WC gives trigonal Ru2RhAl3(10-10) (space group No. 164) (10.9 Å thick layer) (remark: doubtful: it includes the strain energy of another functional's geometry) a surface energy σ of 3.00 J/m2.